Calculated properties

Co3InN (Pm-3m), on the lattice of Co3PdN / DFT (r2SCAN) / nearest-neighbor distance averaged over all atoms 2.052 Å / avg. NN distance at the In site (12 neighbors) 2.680 Å
BaAs₂InS₄ (I222), at the lattice parameters of BaAu₂InS₄ / DFT (r2SCAN) / nearest-neighbor distance averaged over all atoms 2.616 Å / avg. NN distance at the As site (2 neighbors) 2.567 Å
AlCd₃ScO₆ (R3m), at the lattice parameters of ScZn₃AlO₆ / DFT (r2SCAN) / nearest-neighbor distance averaged over all atoms 1.923 Å / avg. NN distance at the Cd site (4 neighbors) 2.025 Å
Y₂Sr₂O₅ (C2/m), at the lattice parameters of Sr₂Sc₂O₅ / hybrid DFT (HSE06) / nearest-neighbor distance averaged over all atoms 2.167 Å / avg. NN distance at the Y site (5 neighbors) 2.151 Å
V₂MgBr₆ (C2/m), at the lattice parameters of MgV₂Cl₆ / r2SCAN+D3(BJ) / nearest-neighbor distance averaged over all atoms 2.564 Å / avg. NN distance at the Br site (3 neighbors) 2.568 Å
CdZn5S4Se2 (P3m1), +2.25% shear strain between [0001] and [11-20] / DFT (r2SCAN) / nearest-neighbor distance averaged over all atoms 2.362 Å / shortest S nearest-neighbour distance 2.325 Å / longest S–neighbour distance in the first coordination sphere 2.494 Å
Al₂CuRu (R3m), at the lattice parameters of AgCuAl₂ / DFT (r2SCAN) / nearest-neighbor distance averaged over all atoms 2.627 Å / avg. NN distance at the Ru site (12 neighbors) 2.721 Å
ordered In₀.₃₇₅Ga₀.₆₂₅P₀.₂₅As₀.₇₅ (R3m), +1.6% biaxial strain in (0001), no Poisson relaxation / DFT (r2SCAN) / nearest-neighbor distance averaged over all atoms 2.489 Å / shortest In nearest-neighbour distance 2.569 Å / longest In–neighbour distance in the first coordination sphere 2.654 Å